{"compound": "reaction RuO(chd)* → Ru(chd)* + O* on Ru(10-11)", "system": "chd: 1,3-cyclohexadiene", "method": "RPBE//rev-vdW-DF2", "reaction barrier measured from the adsorbed reactant [eV]": 0.10}